Computed values

| compound | space group | method | DOS within ~0.2 eV of E$_F$ [states/eV per atom] |
|---|---|---|---|
| Mo3Si4 | I4/mmm | WC | 0.251 |